{"compound": "TlSeO3F", "space_group": "P2_1/m, monoclinic", "method": "DFT-PBEsol", "atomic volume [Å3/atom]": 16.2}
{"compound": "Ta2WVC4", "space_group": "Cmmm, orthorhombic", "method": "MACE-MPA-0 (machine-learned potential)", "atomic volume [Å3/atom]": 10.5}
{"compound": "Ba2SrO3", "space_group": "Cmcm, orthorhombic", "system": "P = 6 GPa", "method": "rigid-ion Morse (force field)", "atomic volume [Å3/atom]": 18.0}
{"compound": "LiCuIn2TeSe3", "space_group": "Cm, monoclinic", "method": "DFT-r2SCAN", "atomic volume [Å3/atom]": 26.8}
{"compound": "Lu2Y2GaN5", "space_group": "R-3m, rhombohedral", "method": "AM05", "atomic volume [Å3/atom]": 12.8}
{"compound": "Ba3Li2Zn", "space_group": "P4/mmm, tetragonal", "method": "HISS+SOC", "atomic volume [Å3/atom]": 41.2}
{"compound": "AuAl", "space_group": "Pnma, orthorhombic", "method": "SevenNet-0 (machine-learned potential)", "remark": "doubtful: it relaxed to a cell whose proportions differ from the given one's by over 8%", "atomic volume [Å3/atom]": 17.7}
{"compound": "W3V", "space_group": "Fm-3m", "method": "HISS", "atomic volume [Å3/atom]": 15.0}